First-principles data

* first transition state in the aqueous cleavage of the Si-N bond of Si(OH)3-NH2 (a cluster model of silicon nitride) by HF with acetic acid, 3 further explicit waters, etchant at 1 mol/L, its parts already together, associative path; at this point: Si-F forms: B3LYP-D4/C-PCM Si-N distance (bond to the leaving group) 1.834 Å, magnitude of the imaginary frequency 66 cm-1, Si-F distance (forming bond) 2.534 Å, angle between the forming bond and the bond to the leaving group 173 degrees
* H3PO4-mediated Si–O bond scission in the SiO2 model cluster Si(OSiH3)3-OH in water, extra explicit waters: 3, etchant: 1 M, mechanism: associative: ωB97M-V/SMD//B3LYP-D4 (remark: this method missed its lab check) gas-phase electronic part of the Gibbs energy barrier at 25 °C -69.9 kJ/mol, continuum solvation part of the Gibbs energy barrier at 25 °C 61.5 kJ/mol, zero-point part of the Gibbs energy barrier at 25 °C 8.4 kJ/mol, thermal enthalpy part of the Gibbs energy barrier at 25 °C -7.7 kJ/mol, entropic (-TΔS) part of the Gibbs energy barrier at 25 °C 77.0 kJ/mol
* V_O defect in the interface region of a-Al2O3 on a-InGa3Zn2O8, 5.1 Å into the amorphous Al2O3 from interface 2, total charge 0, reaction: the O vacancy + H2 → 2 H on its cations: r²SCAN (remark: one path at one site in one model; the reactants have a lower arrangement; not checked against measurements) forward barrier 0.79 eV, reaction energy (final less initial state) -0.91 eV
* dried a-SiO2 slab with a free OH coverage of 1.4 nm⁻² and strained Si exposed at the surface, S atom (bonded to H and C, and to Si of the surface) of intact adsorbed MeSH, at a coverage of 0.69/nm²: HSE06 ΔSCF on r2SCAN+rVV10 geometries (remark: its lab check passed, but had no case like this; one small patch, and a learned potential made the glass; the surface is metastable, as it has a lower form) core-level S 2p3/2 binding energy (from the vacuum level of the adsorbate-free surface, calibrated to one measured line) 171.24 eV
* amorphous In-Ga-Zn oxide (In:Ga:Zn = 2:1:3), Zn atom (bonded to 4 O; to 5 O without the defect; 3.66 Å from the defect) at interstitial H (charge +1; as a hydroxyl; nearest metals Zn at 2.3 Å, In at 2.3 Å, Zn at 2.4 Å, Ga at 2.7 Å and Zn at 3.0 Å): r²SCAN (remark: not checked against measurements; a learned potential made the glass; without the cell's charged background, about 0.2 eV higher per unit of positive charge; with the core hole its sign may differ) initial-state Zn 1s binding-energy shift (relative to its element's mean in the defect-free film) -0.18 eV, initial-state Zn 1s binding-energy shift (relative to the same atom without the defect) 0.07 eV
* P42/nmc tetragonal HfO2 containing 6.25% carbon on the metal sites, no applied stress, one SQS realization with cell contents Hf30C2O64: LDA (remark: not checked against measurements; the tetragonal cell is distorted, and is tetragonal only on average) shortest edge of the pseudocubic cell 4.998 Å, middle edge of the pseudocubic cell 5.052 Å, longest edge of the pseudocubic cell 5.104 Å
* amorphous InGaZnO4 of low density (5.24 g/cm³), O atom (bonded to 2 Ga and 1 Zn; 2.84 Å from the defect) at an O vacancy holding one H (charge -1; as H on metal; the missing O was bonded to 2 In and 1 Ga; nearest metals Ga at 1.8 Å, In at 2.2 Å, In at 2.5 Å, Ga at 3.2 Å and In at 3.5 Å): r²SCAN (remark: such values missed their lab check; a learned potential made the glass; metals trap two of the electrons, and in HSE06 such forms are almost never as stable as charge +1; includes a lasting rearrangement of the glass) quadrupole coupling C_Q of ¹⁷O 5.35 MHz, field-gradient asymmetry η 0.64
* unrelaxed (coherent) Si0.5Ge0.5(001)-(2×1) layer with the in-plane lattice of Si, −2.0% strain, H-terminated surface, reaction H* + H* → H2(g) (recombinative desorption) at the two atoms of one dimer (Si-H and Ge-H), 2.36 nm² simulation cell: HSE06-D3(BJ)//r2SCAN+rVV10 (remark: not checked against measurements; one random arrangement of the alloy; other bonds change too; the surface rearranged as it relaxed) reaction energy (to the separated products) 1.76 eV, reaction energy (to the adsorbed products, before desorption) 1.67 eV, desorption energy of the gaseous product 0.09 eV
* 4H-SiC, Si-site Fe, 4H polytype, charge -2, spin 2, on the hexagonal site of Si, about Cs symmetry, nucleus: Si with 4 C at 1.81 to 1.91 Å, 3.08 Å from the atom with the most spin: DD-PBE0 on HSE06 geometries (remark: sensitive to the k-mesh) net spin on the atom (in its Voronoi cell) 0.015 electrons
* amorphous oxide of In and Ga in the atomic ratio 3:1, O atom (bonded to 4 In and 1 Ga; 3.43 Å from the defect) at interstitial H (charge +1; as a hydroxyl; nearest metals In at 2.6 Å, In at 2.7 Å, In at 2.8 Å, Ga at 2.9 Å and In at 3.5 Å): r²SCAN (remark: not checked against measurements; a learned potential made the glass; without the cell's charged background, about 0.2 eV higher per unit of positive charge; with the core hole its sign may differ) initial-state O 1s binding-energy shift (relative to its element's mean in the defect-free film) 0.10 eV, initial-state O 1s binding-energy shift (relative to the same atom without the defect) 0.05 eV
* monoclinic HfO2 (No. 14), O-site F adjacent to an O vacancy, charge 0, spin 1/2, on the O site with 4 Hf at a mean 2.20 Å and the O site with 3 Hf at a mean 2.08 Å, about C1 symmetry, nucleus: Hf with 7 O at 2.04 to 2.27 Å, 3.57 Å from the atom with the most spin: DD-PBE0 on HSE06 geometries (remark: hardly checked against measurements for such a metal; the orbital term is left out, and may be large; the isotropic part lacks core polarization) isotropic ¹⁷⁷Hf hyperfine coupling a 9.15 MHz, axial ¹⁷⁷Hf hyperfine coupling b (A∥ = a + 2b) -0.33 MHz
* the reaction Mo(CH3)Cl* → MoCl* + CH3* on Mo(321): optB88-vdW//rev-vdW-DF2 (remark: this method puts whole depositions too far uphill) reaction energy (each species adsorbed separately) -0.40 eV
* L12-Al3Sc(111)/Cl (3.5 nm⁻²)/L12-Al3Sc(111) stack, written bottom/top, close-packed rows ∥, the two leads aligned with each other: PBEsol + Landauer transport (remark: the same calculation in r2SCAN missed its lab check on sharp joins of pure metals; an idealized interface) specific resistance 1.50 fΩ m², mean electron reflection probability 44.8 %, Landauer conductance per area 0.2987 ×10¹⁵ S/m²
* Si27C18O45H54 model of porous organosilicate glass (SiCOH) with two methyls for every three silicon atoms, one Ar atom, most stable site in a single supercell, center 2.85 Å from the nearest unperturbed host atom, shortest guest–host distance d(Ar–H) = 2.89 Å: r2SCAN+rVV10 (remark: not checked against measurements; the glass is a bond-switching model) solution energy (from the free gas, negative if bound) -0.17 eV, zero-point correction to the solution energy 0.01 eV
* ZnEt2 adsorbed on fluorinated bixbyite In2O3(111), with 3.4 bridging F per nm², coverage 0.56 × 10¹⁴ cm⁻², molecular state: RPBE-D3//r2SCAN+rVV10 (remark: not checked against measurements; at best metastable, as a reacted form is lower in r2SCAN+rVV10; a bond of the surface opens) adsorption energy (negative if bound) -0.58 eV
* wurtzite Al0.83Sc0.17N with Gd on 2.08% of the cation sites, stress-free, one quasi-random Al39Sc8GdN48 cell: LDA static permittivity perpendicular to c (at fixed strain) 9.17, static permittivity along c (at fixed strain) 11.53
* isolated neutral Pt–Pt atom pair, lowest state found, V(r)/(Z_1Z_2e²/4πε_0r): scalar-relativistic r2SCAN (remark: not checked against measurements) screening function (0.45 Å apart) 0.0409, screening function (0.5 Å apart) 0.0316, screening function (0.6 Å apart) 0.0195, screening function (0.7 Å apart) 0.0126, screening function (0.8 Å apart) 0.00832, screening function (0.9 Å apart) 0.00556
* graphite(0001), one impact of a neutral 14 eV Ar atom, incident at 45° from the normal, on a line that passes 1.42 Å from C at the top and 0.43 Å from C at the top, slab at 0 K, at the moment of the greatest force on the projectile: RPBE on r2SCAN geometries (remark: not checked against measurements; one trajectory, not a mean) potential energy (relative to the slab at rest and the projectile far away) 4.65 eV
* SiH2I2* → SiH2I* + I* on Co/Si-terminated CoSi(100): harmonic transition-state theory on r2SCAN+rVV10//rev-vdW-DF2 (remark: the same calculation in rev-vdW-DF2 missed its lab check on barriers; an adsorbate has partly split; it probably has a faster way to split; the slab's lower magnetic state isn't used) log10 of the forward rate constant in s⁻¹ (200 °C) 10.7, log10 of the forward rate constant in s⁻¹ (300 °C) 11.0, log10 of the forward rate constant in s⁻¹ (400 °C) 11.2
* Nb (No. 229), Cu replacing Nb at the peak of the γ-surface path for a 1/2[1-11] displacement on (110): r²SCAN Bader charge of Cu (on the site nearest the fault plane) -0.90 e, distance from Cu to its nearest atom (on the site nearest the fault plane) 2.729 Å, Bader charge of Cu (far from the fault) -0.87 e, distance from Cu to its nearest atom (far from the fault) 2.84 Å, relaxation volume (far from the fault) -5.9 Å³
* free pair of neutral sulfur and krypton atoms, lowest-energy state found, with respect to the isolated atoms: scalar-relativistic ωB97M-V (remark: not checked against measurements) interaction energy (1.8 Å apart) 3.631 eV, interaction energy (2 Å apart) 1.630 eV, interaction energy (2.2 Å apart) 0.966 eV, interaction energy (2.4 Å apart) 0.850 eV, interaction energy (2.6 Å apart) 0.515 eV, interaction energy (2.8 Å apart) 0.232 eV
* P42/nmc-phase ZrO2 with 3.12% Al and 3.12% Sc cation substitution, compensated by vacancies on 1.56% of the O sites, no applied stress, one SQS realization with cell contents Zr30AlScO63: HSE06 (remark: the same calculation in r2SCAN+rVV10 missed its lab check) mean static permittivity (at fixed strain) 52.7, lowest principal static permittivity (at fixed strain) 19.8, middle principal static permittivity (at fixed strain) 58.4, highest principal static permittivity (at fixed strain) 79.8
* Gd/Ta co-substituted Pca2₁ ZrO2 (Gd on 3.12% of cation sites, Ta on 3.12% of cation sites), stress-free, single Zr30GdTaO64 special quasirandom structure, collective polarization reversal through the Pbcm intermediate with oxygen crossing the cation planes: r2SCAN+rVV10 (remark: this method missed its lab check; real films switch at far lower fields) intrinsic coercive field from the path's steepest slope (forward) 13.7 MV/cm, intrinsic coercive field from the path's steepest slope (backward) 14.0 MV/cm
* a Si dangling bond (backed by two Si and one O) near the interface of Al2O3 on Si(001), 0.6 Å into the Si from interface 2, the lower (001) face of Si against Al2O3, total charge +1, reaction: Si-H + H on an anion → bare Si + H2: HSE06 (remark: one path at one site in one model; the reactants have a lower arrangement; this method missed its lab check) energy of the initial state relative to the neutral dangling bond alone, H2 in the gas and a hole at the valence edge of Si -0.38 eV
* wurtzite ZnO with Mg on 58.3% of the cation sites, stress-free, one quasi-random Mg28Zn20O48 cell: PBEsol (remark: not checked against measurements) longitudinal sound speed along c at open circuit 7.03 km/s
* reaction Ti(N(CH3)2)2(CH3)Cl* → Ti(N(CH3)2)2Cl* + CH3* on Al-terminated Al3Ti(110): rev-vdW-DF2 (remark: this method missed its lab check) activation barrier from the adsorbed reactant 0.48 eV
* gas-phase dissociative electron attachment e⁻ + WF5(NHMe) → WF4(NHMe) + F⁻: ωB97M-V//ωB97X-D3(BJ) (remark: not checked against measurements) thermochemical threshold energy at 0 K 0.96 eV
* the aqueous cleavage of the Ga-As bond of Ga(OH)2(H2O)-AsH2 (a cluster model of GaAs) by acid hydrolysis with H3O⁺, 4 further explicit waters, etchant at 1 mol/L, hydrolysis: ωB97M-V/SMD//B3LYP-D4 (remark: this method missed its lab check; no saddle was found, so a constrained structure stands in for it; in ωB97M-V/SMD it lies below a neighboring minimum, so is no barrier from that side; includes the metal's uptake of water; the metal may hold too few waters) Gibbs energy of the second transition state relative to the separated reactants (Ga-As breaks, 25 °C) 2.5 kJ/mol
* heavily In-doped 4H-SiC (P6_3mc) with 2.78% substitution on the C sublattice (1.3×10²¹ cm⁻³), neutral dopant in a periodic supercell, hexagonal site with 4 Si neighbors, undoped r2SCAN lattice parameters, 3m site symmetry, without SOC: LAK on r2SCAN geometries (remark: not checked against measurements; another form is close in energy, and other methods may prefer it) computed mean energy of the lowest majority-spin impurity band in the gap (above the valence band edge) 1.14 eV, computed bottom of the lowest majority-spin impurity band in the gap (above the valence band edge) 0.91 eV, computed top of the lowest majority-spin impurity band in the gap (above the valence band edge) 1.28 eV, filling of the lowest majority-spin impurity band in the gap 100 %, share on In of the lowest majority-spin impurity band in the gap 34 %, share on In's neighbors of the lowest majority-spin impurity band in the gap 28 %
* bare monoclinic-phase ZrO2 (-111) substrate, F atom (bonded to Zr of the surface) of reacted WF6 (split into F5W (on O and Zr) and F (on Zr)), at a coverage of 0.75/nm²: PBEsol ΔSCF on r2SCAN+rVV10 geometries (remark: its lab check passed, but had no case like this; other products may be lower) core-level F 1s binding energy (from the vacuum level of the adsorbate-free surface, calibrated to one measured line) 688.61 eV
* amorphous multicomponent oxide with In, Ga and Zn cations in a mole ratio of 3:2:1, Ga atom (bonded to 4 O; 3.28 Å from the defect) at an O vacancy holding two H (charge 0; as two H on metals; the missing O was bonded to 2 In and 1 Zn; nearest metals In at 2.0 Å, Zn at 2.3 Å, In at 2.4 Å, Ga at 2.8 Å and Ga at 3.4 Å): r²SCAN (remark: not checked against measurements; a learned potential made the glass; with the core hole its sign may differ) initial-state Ga 1s binding-energy shift (relative to its element's mean in the defect-free film) -0.43 eV, initial-state Ga 1s binding-energy shift (relative to the same atom without the defect) 0.23 eV
* TaC (No. 225), nitrogen trapped by the tantalum vacancy: r2SCAN+rVV10 on rescaled r2SCAN geometries (remark: not checked against measurements) log10 of the vacancies per host atom needed to trap half of the N (100 °C) -39.4, log10 of the vacancies per host atom needed to trap half of the N (400 °C) -22.4, log10 of the vacancies per host atom needed to trap half of the N (800 °C) -14.5